Computed values

single Pb atom on freestanding 1T-HfS2 monolayer with two S vacancies at nearest sites on opposite faces (at its adsorption site) was studied in r2SCAN+rVV10, where its q_Bader(Pb) equals 0.39 e, its shortest Pb–S distance d_min equals 2.76 Å and its shortest Pb–Hf distance d_min equals 3.30 Å.